| crystal | case | method | remark | result |
|---|---|---|---|---|
| association complex formed by IrF6 and AlH3 in the gas phase before they exchange ligands to yield IrHF5 and AlH2F | quartet | ωB97X-D3(BJ) | a structure keeps a stray imaginary mode | Ir-F internuclear distance for the bond broken in going from reactants to products 2.01 Å; bond order (Mayer) of the Ir–F bond broken on going from reactants to products 0.44; Al-H internuclear distance for the bond broken in going from reactants to products 1.56 Å; bond order (Mayer) of the Al–H bond broken on going from reactants to products 0.97; Ir-H internuclear distance for the bond formed in going from reactants to products 3.94 Å; Mayer bond order of the Ir–H bond formed in the reaction 0.00 |
| homogeneous gas-phase protolytic reaction between IrF6 and HI producing IrF5I and HF | - | ωB97X-D3(BJ) | - | Ir–F interatomic distance for the bond that reacts in the first reactant 1.83 Å; Mayer bond order (MBO) of the reactive Ir–F bond in the first reactant 0.96; Ir Hirshfeld charge (first reactant) 0.87 e; second reactant's reacting H–I bond length 1.61 Å; Mayer bond order of the reacting H-I bond in the second reactant 0.99 |